Computed values

Crystal	Case	Method	Remark	d(Mo–O) at the transition state for the bond being cleaved [Å]	Magnitude of the TS imaginary frequency with the slab atoms held fixed [cm^-1]	Total net Bader charge of the adsorbed species in the TS geometry [e]	ZPE correction to Ea,fwd [eV]
the reaction MoOF4* → MoF4* + O* on Mo(110) precovered with 10.7 O per nm²	1.12 nm² cell	rev-vdW-DF2	the layer has a lower arrangement that the search missed; the layer rearranges into a higher form than its reference, and a lower one may exist	2.48	56	-1.56	-0.03
MoO₂Br₂(ads) → MoOBr₂(ads) + O(ads) on MoSi₂(112) (tetragonal, Si termination, I precoverage 5.6 nm⁻²)	cell cross-section 1.24 nm^2	rev-vdW-DF2	the barrier may be too high, as the path starts above the reactants' lowest state; the surface itself rearranges; the layer rearranges into a higher form than its reference, and a lower one may exist; the search may have missed a lower arrangement of the layer	2.74	177	-3.01	-0.02